| Formula | Theory | Calculated electronic band gap [eV] |
|---|---|---|
| half-Heusler TiCoAs | DFT-HSE06 | 1.75 |